SG4 run on Au4Ag3In2, (001) thin film, with a thickness of about 8 Å, orientation given in the ordered crystal's own axes (remark: doubtful) finished: DOS near E_F (about ±0.2 eV) = 0.391 states/eV per atom
LDA run on CrNi3Te4 (space group No. 215) finished: DOS near E_F (about ±0.4 eV) = 0.867 states/eV per atom, largest local spin magnetic moment μ_spin = 0.000 μ_B
r²SCAN run on ordered Mg0.2Cd0.4Hg0.4S (space group No. 44), neutral Cd vacancy (V_Cd) (site 2 of 2), 30-site supercell finished: average outward breathing displacement of the defect's nearest neighbours = -0.102 angstrom, maximum displacement of a host atom from its unrelaxed position = 0.216 angstrom
HSE06+D3(BJ) run on TiMoReS6 (space group No. 8) finished: computed bandgap = 0.00 eV
AM05 run on ZrTi2N3 (space group No. 164), C on the N site (C_N) (site 2 of 4), site fraction 1/24 (remark: doubtful: it includes the strain energy of another functional's geometry) finished: energy of substitution = 2.12 eV
r2SCAN+rVV10 run on In2Te3 (space group No. 164) finished: computed bandgap = 0.00 eV; vs expt.: In2Te3 (sphalerite, high-temperature, F-43m): band gap = 1.0 eV (298 K, approximate)
PBEsol run on ordered InP0.75Sb0.25, (11-20) thin film, approx. thickness: 11 Å, orientation: {110} (parent cubic basis) finished: length of lattice vector a = 7.384 angstrom, b-axis lattice constant = 14.21 angstrom, average nearest-neighbor distance ⟨d_NN⟩ = 2.567 angstrom, vertical distance between the top and bottom atoms = 9.839 angstrom
SCAN+rVV10 run on Zn4S3Te (space group R3m), neutral Zn vacancy (site 1 of 4), 32-atom cell finished: computed widest band gap in the vicinity of the Fermi level = 1.279 eV, computed energy gap between occupied and unoccupied states = 0.000 eV